We ran PBEsol on rhombohedral TiSiCSn (space group No. 160) and found that its heat of formation is 0.6 eV per atom.

When In6BiSbTe4 (space group C2/m) is calculated with r2SCAN, the heat of formation is -0.3 eV per atom.

We ran N12 on tetragonal NbIrCo2 (space group No. 123) and found that its heat of formation is -0.4 eV per atom.

We ran HSE06+D3(BJ) on monoclinic InGaAl4Te6 (space group No. 8) and found that its heat of formation is -0.4 eV per atom.

We ran r2SCAN+rVV10 on monoclinic Nb2V4N3 (space group No. 5) (remark: doubtful: it includes the strain energy of another functional's geometry) and found that its heat of formation is -1.1 eV per atom.

We ran r2SCAN on rhombohedral Pb2AsI (space group No. 160) and found that its heat of formation is -0.4 eV per atom.

When monoclinic CoAg4Sn (space group No. 12) is calculated with PET-OMat-S (machine-learned potential), the heat of formation is 0.2 eV per atom.

We ran rVV10 on Ga6Se5S (space group Cm) (remark: doubtful: it relaxed to a cell whose proportions differ from the given one's by over 8%) and found that its heat of formation is -0.6 eV per atom.

We ran r2SCAN+SOC on Ti5NbC2N4 (space group Amm2) (remark: doubtful: it includes the strain energy of another functional's geometry) and found that its heat of formation is -1.1 eV per atom.

When trigonal HgSnSe (space group No. 156) is calculated with MS-PBEl, the heat of formation is -0.2 eV per atom.

We ran LDA on Cs2SnI3Br (space group I4mm) and found that its heat of formation is -1.5 eV per atom.

We ran r2SCAN on MgCdZnS3 (space group P1) and found that its heat of formation is -1.2 eV per atom.

When orthorhombic ordered Ba0.5Sr0.5O2 (space group No. 47) (superlattice with a 1 + 1 repeat) is calculated with mBEEF, the heat of formation is -2.1 eV per atom.

When Heusler MnRh2Sn (space group Fm-3m) is calculated with SevenNet-0 (machine-learned potential), the heat of formation is -0.4 eV per atom.

We ran MS2 on trigonal Zn6Se5S (space group No. 157) (remark: doubtful: it includes the strain energy of another functional's geometry) and found that its heat of formation is -0.7 eV per atom.

When Cs2TeCl4I2 (space group I4/m) is calculated with HSE06 (remark: doubtful: it includes the strain energy of another functional's geometry), the heat of formation is -1.2 eV per atom.

We ran r2SCAN on YHfZn2 (space group P4/mmm) and found that its heat of formation is -0.3 eV per atom.

When trigonal SrNiTeO6 (space group No. 149) is calculated with r2SCAN+rVV10, the heat of formation is -1.7 eV per atom.

When tetragonal BeZnGe2Bi4 (space group No. 82) is calculated with SevenNet-l3i5 (machine-learned potential), the heat of formation is 0.2 eV per atom.

We ran PBEsol on tetragonal ScHfZnGa (space group No. 99) and found that its heat of formation is -0.4 eV per atom.

We ran TM on BaTl2Se4 (space group Cccm) and found that its heat of formation is -0.8 eV per atom.

We ran r2SCAN on tetragonal RhZn2In (space group No. 119) and found that its heat of formation is -0.3 eV per atom.

We ran SevenNet-0 (machine-learned potential) on tetragonal ordered CsNaSe0.5Te0.5 (space group No. 99) and found that its heat of formation is -1.1 eV per atom.

When tetragonal NaCu2VSe4 (space group No. 111) is calculated with LDA (remark: doubtful: it includes the strain energy of another functional's geometry), the heat of formation is -0.5 eV per atom.

When CuAlSnS4 (space group I-4) is calculated with HSE06, the heat of formation is -0.7 eV per atom.

We ran TM on trigonal Ti3Ta3Al2C4 (space group No. 164) and found that its heat of formation is -0.8 eV per atom.

We ran r2SCAN+D3(BJ) on monoclinic GaNbO4 (space group No. 12) (remark: doubtful: it includes the strain energy of another functional's geometry) and found that its heat of formation is -2.6 eV per atom.

When trigonal Ti5MoAl2C4 (space group No. 156) is calculated with PBEsol, the heat of formation is -0.8 eV per atom.

When cubic CuMgPtSb (space group No. 216) is calculated with LDA, the heat of formation is -0.3 eV per atom.

We ran revTPSS on trigonal Ti3MoGe2 (space group No. 164) (remark: doubtful: it includes the strain energy of another functional's geometry) and found that its heat of formation is -0.6 eV per atom.

When monoclinic ordered AgInTe0.5Se1.5 (space group No. 5) is calculated with SCAN+rVV10 (remark: doubtful: it includes the strain energy of another functional's geometry), the heat of formation is -0.4 eV per atom.

When monoclinic ordered Ti2Si0.5Sn0.5 (space group No. 12) is calculated with r2SCAN, the heat of formation is -0.4 eV per atom.